r2SCAN meta-GGA run on kagome iron monostannide finished: average volume of iron atoms by Bader partitioning = 13.2 Å^3, average volume of tin atoms by Bader partitioning = 23.5 Å^3